* Ge3CO8 (P1), at the lattice parameters of Si3CO8: DFT (r2SCAN) (remark: without LO-TO splitting) highest optical phonon frequency at Γ 1113 1/cm
* LaYGa2 (Amm2): DFT-PBEsol density of electronic states g(E) within roughly 0.2 eV on either side of the Fermi level 0.807 states/eV per atom, average electron speed at the Fermi level 2.381 10⁵ m/s, Voigt–Reuss–Hill shear modulus 30.52 GPa, isotropic Young's modulus in the Voigt–Reuss–Hill (VRH) scheme 78.18 GPa, free-carrier plasma energy averaged over all directions 2.461 eV, direction-averaged ρλ 25.20 10⁻¹⁶ Ω m²